Computed values

tetragonal Cu$_2$Pt (I4/mmm) / DFT-PBEsol / resistivity times mean free path, ρλ (in the basal plane) 7.295 10⁻¹⁶ Ω m² / resistivity times mean free path, ρλ (along c) 10.26 10⁻¹⁶ Ω m²